Computed values

Compound  Space group  Method  Result
RuLaCa₂O₆  P2₁  r2SCAN  largest atom-resolved magnetic moment 1.55 μ_B; saturation magnetisation μ_0M_s 0.00 T; ferromagnetic stabilization energy relative to the lowest competing magnetic order -15 meV per magnetic atom
GaPd₃Lu₂  P-3m1  r2SCAN  formation energy from the elements -0.8 eV/atom
Al₂Ag₂Te₃Se  C2  G0W0 from r²SCAN  G0W0 quasiparticle lifetime of electrons 15 eV above the conduction band minimum 0.54 fs
Ga₂GeS  I-42d  r²SCAN+rVV10  formation energy from the elements -0.4 eV/atom
Dion–Jacobson rubidium lanthanum tantalate  -  r2SCAN  shear modulus μ 32 GPa; elastic modulus 85 GPa
Ti₂Ga₂O₇  P-1  HSE06  calculated direct band gap 4.47 eV
La₄GeSbTe₂  P2/m  r2SCAN  shear modulus μ 32 GPa; elastic modulus 81 GPa
ordered Mg₀.₅Zn₀.₅S  Pna2₁  B3LYP  V/N 22 Å^3/atom
Ga₃IrY₂  P6₃/mmc  r2SCAN  shear modulus μ 57 GPa; elastic modulus 143 GPa
Cd6PtO8  Fm-3m  r2SCAN  V/N 14 Å^3/atom
melilite-type Be₂LiNa₂F₇(1 0 2)  -  r2SCAN  E_surf 0.4 J/m²
TaCuRb₂Te₄  Fddd  r2SCAN  bulk modulus B0 15 GPa